First-principles data

Crystal; System; Method; Remark; Result
amorphous InGaZnO4 quenched at 270 K/ps; "In atom (bonded to 6 O; 2.25 Å from the defect) at an O vacancy (charge 0; the missing O was bonded to 1 In, 1 Ga and 2 Zn; nearest metals Ga at 1.5 Å, Zn at 1.8 Å, In at 2.3 Å, Zn at 2.6 Å and Ga at 3.4 Å)"; LAK on r²SCAN geometries; "such values missed their lab check, which had only other elements; a learned potential made the glass; the structure isn't a minimum in HSE06; includes a lasting rearrangement of the glass"; ¹¹⁵In quadrupolar coupling constant C_Q 352 MHz
In-Ga-Zn oxide (amorphous, 10:1:1 metal atomic ratio); "In atom (bonded to 6 O; 3.17 Å from the defect) at interstitial H (charge -1; as a hydroxyl; nearest metals In at 2.6 Å, Zn at 2.6 Å, In at 2.7 Å, In at 2.8 Å and Zn at 2.9 Å)"; r2SCAN meta-GGA; "such values missed their lab check, which had only other elements; a learned potential made the glass; it may ionize in a larger cell; metals trap two of the electrons, and in HSE06 such forms are almost never as stable as charge +1"; "¹¹⁵In quadrupolar coupling constant C_Q -233 MHz; electric field gradient asymmetry parameter 0.69"
In-Ga-Zn oxide (amorphous, 2:1:1 metal atomic ratio); "In atom (bonded to 6 O; 3.86 Å from the defect) at an O vacancy (charge 0; the missing O was bonded to 1 In and 2 Ga; nearest metals In at 1.5 Å, Ga at 1.7 Å, Ga at 2.8 Å, Zn at 3.2 Å and Zn at 3.3 Å)"; HSE06 on r²SCAN geometries; "such values missed their lab check, which had only other elements; a learned potential made the glass"; ¹¹⁵In quadrupolar coupling constant C_Q 166 MHz
a-In-Zn-O (cation ratio In:Zn = 2:1); In atom (bonded to 6 O at 2.11 to 2.26 Å), no defects, quench #2; r2SCAN meta-GGA; "such values missed their lab check, which had only other elements; a learned potential made the glass"; "¹¹⁵In quadrupolar coupling constant C_Q 159 MHz; electric field gradient asymmetry parameter 0.88"
amorphous In-Ga-Zn oxide (In:Ga:Zn = 5:1:3); "In atom (bonded to 6 O; 2.94 Å from the defect) at interstitial H (charge -1; as H on metal; nearest metals Zn at 1.6 Å, Zn at 1.7 Å, Zn at 2.9 Å, In at 2.9 Å and Ga at 3.0 Å)"; LAK on r²SCAN geometries; "such values missed their lab check, which had only other elements; a learned potential made the glass; usually not the lowest form at this charge"; ¹¹⁵In quadrupolar coupling constant C_Q 189 MHz
In-Ga-Zn oxide (amorphous, 2:2:1 metal atomic ratio); In atom (bonded to 6 O at 2.07 to 2.39 Å), no defects, quench #1; r²SCAN with semicore states; "such values missed their lab check, which had only other elements; a learned potential made the glass; the sign means little, as η is near 1"; ¹¹⁵In quadrupolar coupling constant C_Q -293 MHz
In-Ga-Zn oxide (amorphous, 5:1:6 metal atomic ratio); In atom (bonded to 6 O at 2.09 to 2.32 Å), no defects, quench #4; r²SCAN with semicore states; "such values missed their lab check, which had only other elements; a learned potential made the glass; the sign means little, as η is near 1"; ¹¹⁵In quadrupolar coupling constant C_Q -98 MHz
a-In-Ga-O (cation ratio In:Ga = 3:1); In atom (bonded to 5 O at 2.05 to 2.23 Å), no defects, quench #3; LAK on r²SCAN geometries; "such values missed their lab check, which had only other elements; a learned potential made the glass"; ¹¹⁵In quadrupolar coupling constant C_Q 171 MHz
In-Ga-Zn oxide (amorphous, 1:1:2 metal atomic ratio); "In atom (neighbours O at 2.09, 2.10, 2.12, 2.18 and 2.21 Å; nearest metal Zn at 3.20 Å; 3.52 Å from the defect) at an O vacancy (charge +2; the missing O was bonded to 1 In, 1 Ga and 2 Zn; nearest metals Zn at 2.4 Å, Zn at 2.4 Å, Ga at 2.6 Å, Zn at 3.3 Å and Ga at 3.4 Å)"; r2SCAN meta-GGA; "such values missed their lab check, which had only other elements; a learned potential made the glass; includes a lasting rearrangement of the glass"; "¹¹⁵In quadrupolar coupling constant C_Q 176 MHz; electric field gradient asymmetry parameter 0.44"
amorphous In-Zn oxide (In:Zn = 5:1); In atom (bonded to 5 O at 2.05 to 2.18 Å), defect-free, quenched sample 2; LAK on r²SCAN geometries; "such values missed their lab check, which had only other elements; a learned potential made the glass"; ¹¹⁵In quadrupolar coupling constant C_Q 189 MHz
a-In-Zn-O (cation ratio In:Zn = 1:3); "In atom (bonded to 5 O and 1 H; to 6 O without the defect; 1.87 Å from the defect) at an O vacancy holding one H (charge +1; as H on metal; the missing O was bonded to 3 In and 1 Zn; nearest metals Zn at 2.0 Å, In at 2.1 Å, In at 2.2 Å, In at 2.7 Å and Zn at 2.8 Å)"; r2SCAN meta-GGA; "such values missed their lab check, which had only other elements; a learned potential made the glass"; "¹¹⁵In quadrupolar coupling constant C_Q -216 MHz; electric field gradient asymmetry parameter 0.57"
a-In2O3; "In atom (bonded to 4 O; 2.65 Å from the defect) at an O vacancy (charge 0; the missing O was bonded to 3 In; nearest metals In at 1.7 Å, In at 2.0 Å, In at 2.6 Å, In at 3.8 Å and In at 3.8 Å)"; HSE06 on r²SCAN geometries; "such values missed their lab check, which had only other elements; a learned potential made the glass; it may ionize in a larger cell"; ¹¹⁵In quadrupolar coupling constant C_Q 421 MHz
In-Ga-Zn oxide (amorphous, 4:1:1 metal atomic ratio); In atom (bonded to 5 O at 2.06 to 2.24 Å), no defects, quench #1; r²SCAN with semicore states; "such values missed their lab check, which had only other elements; a learned potential made the glass"; ¹¹⁵In quadrupolar coupling constant C_Q 315 MHz
In-Ga-Zn oxide (amorphous, 3:1:1 metal atomic ratio); In atom (bonded to 5 O at 2.06 to 2.19 Å), no defects, quench #3; r²SCAN with semicore states; "such values missed their lab check, which had only other elements; a learned potential made the glass"; ¹¹⁵In quadrupolar coupling constant C_Q 107 MHz
In-Ga-Zn oxide (amorphous, 4:2:3 metal atomic ratio); "In atom (bonded to 6 O; 3.25 Å from the defect) at interstitial H (charge +1; as a hydroxyl; nearest metals In at 2.6 Å, In at 2.7 Å, Zn at 2.9 Å, In at 3.2 Å and In at 3.3 Å)"; LAK on r²SCAN geometries; "such values missed their lab check, which had only other elements; a learned potential made the glass"; ¹¹⁵In quadrupolar coupling constant C_Q -95 MHz
In-Ga-Zn oxide (amorphous, 3:1:2 metal atomic ratio); "In atom (neighbours O at 2.06, 2.12, 2.17, 2.20 and 2.25 Å; nearest metal Zn at 3.04 Å; 2.66 Å from the defect) at interstitial H (charge +1; as a hydroxyl; nearest metals Zn at 2.4 Å, In at 2.7 Å, In at 2.7 Å, In at 2.7 Å and Ga at 3.4 Å)"; r2SCAN meta-GGA; "such values missed their lab check, which had only other elements; a learned potential made the glass"; "¹¹⁵In quadrupolar coupling constant C_Q -299 MHz; electric field gradient asymmetry parameter 0.75"
In-Ga-Zn oxide (amorphous, 2:3:1 metal atomic ratio); "In atom (bonded to 4 O; 2.96 Å from the defect) at an O vacancy (charge 0; the missing O was bonded to 2 In and 1 Ga; nearest metals In at 2.2 Å, In at 2.3 Å, Ga at 2.9 Å, In at 3.0 Å and Zn at 3.4 Å)"; HSE06 on r²SCAN geometries; "such values missed their lab check, which had only other elements; a learned potential made the glass; it may ionize in a larger cell"; ¹¹⁵In quadrupolar coupling constant C_Q -208 MHz
In-Ga-Zn oxide (amorphous, 1:2:1 metal atomic ratio); "In atom (bonded to 6 O; 3.78 Å from the defect) at interstitial H (charge -1; as a hydroxyl; nearest metals Ga at 2.3 Å, In at 2.4 Å, Ga at 2.6 Å, Zn at 2.6 Å and In at 2.6 Å)"; r2SCAN meta-GGA; "such values missed their lab check, which had only other elements; a learned potential made the glass; metals trap two of the electrons, and in HSE06 such forms are almost never as stable as charge +1; includes a lasting rearrangement of the glass"; "¹¹⁵In quadrupolar coupling constant C_Q 252 MHz; electric field gradient asymmetry parameter 0.75"
amorphous In-Ga-Zn oxide (In:Ga:Zn = 2:1:3); "In atom (bonded to 6 O; 3.00 Å from the defect) at interstitial H (charge +1; as a hydroxyl; nearest metals Zn at 2.5 Å, Zn at 2.5 Å, In at 2.7 Å, Zn at 2.7 Å and In at 3.0 Å)"; LAK on r²SCAN geometries; "such values missed their lab check, which had only other elements; a learned potential made the glass"; ¹¹⁵In quadrupolar coupling constant C_Q 240 MHz
In-Ga-Zn oxide (amorphous, 1:3:6 metal atomic ratio); "In atom (with a share of the trapped electrons; neighbours O at 2.09, 2.13, 2.31 and 2.32 Å; nearest metal Zn at 2.60 Å; 4.65 Å from the defect) at interstitial H (charge -1; as a hydroxyl; nearest metals Zn at 2.4 Å, Zn at 2.5 Å, Zn at 2.6 Å, Ga at 2.6 Å and Zn at 3.0 Å)"; HSE06 on r²SCAN geometries; "such values missed their lab check, which had only other elements; a learned potential made the glass; metals trap two of the electrons, and in HSE06 such forms are almost never as stable as charge +1; includes a lasting rearrangement of the glass"; "¹¹⁵In quadrupolar coupling constant C_Q -419 MHz; electric field gradient asymmetry parameter 0.04"
a-In-Zn-O (cation ratio In:Zn = 1:1); "In atom (bonded to 6 O; 3.35 Å from the defect) at an O vacancy holding two H (charge 0; as two H on metals; the missing O was bonded to 2 In and 1 Zn; nearest metals Zn at 1.9 Å, In at 2.0 Å, In at 2.1 Å, In at 3.1 Å and In at 3.4 Å)"; LAK on r²SCAN geometries; "such values missed their lab check, which had only other elements; a learned potential made the glass; includes a lasting rearrangement of the glass"; ¹¹⁵In quadrupolar coupling constant C_Q -161 MHz
amorphous In-Ga-Zn oxide (In:Ga:Zn = 2:1:2); "In atom (bonded to 5 O; 2.52 Å from the defect) at an O vacancy holding two H (charge +2; as one H on metal and a hydroxyl; the missing O was bonded to 3 In and 1 Ga; nearest metals Ga at 1.8 Å, In at 2.3 Å, In at 2.5 Å, In at 2.5 Å and Ga at 3.6 Å)"; r2SCAN meta-GGA; "such values missed their lab check, which had only other elements; a learned potential made the glass"; "¹¹⁵In quadrupolar coupling constant C_Q -267 MHz; electric field gradient asymmetry parameter 0.60"